Simulation summary

## a single H adatom on Pd(111)
PBEsol results
distance to the nearest Pd atom (at its lowest site): 1.80 Å
height above the clean surface's outermost atom (at its lowest site): 0.83 Å
Bader charge (at its lowest site): -0.07 e
magnitude of its Hirshfeld spin moment (at its lowest site): 0.00 μB
energy in the hcp hollow less that in the fcc hollow: 0.054 eV